First-principles data

## C vacancy near the interface of nitrided SiO$_2$ on the polar faces of 4H-SiC, 0.8 Å into the 4H-SiC from interface 2, the C face, (000-1), of 4H-SiC against nitrided SiO2, at a site bonded to 1 O + 3 Si
HSE06 hybrid DFT results
remark: one site in one model; a metastable level; the defect moves or rebonds away from this site; this method missed its lab check
transition level above valence band of 4H-SiC (+2/+1): 0.96 eV
transition level below conduction band of 4H-SiC (+2/+1): 2.17 eV
transition level above valence band of amorphous SiO2 (+2/+1): 3.24 eV
transition level below conduction band of amorphous SiO2 (+2/+1): 4.23 eV